[rev-vdW-DF2] reaction Ir(cod)(Cp)* + O* → Ir(cyclo[CCHCHCHCH])(cod)* + OH* on Ir(211), cod: 1,5-cyclooctadiene (remark: the barrier may be far too high, as the path may not begin at the reactant's lowest pose): magnitude of the TS imaginary frequency with the slab atoms held fixed = 1369 cm-1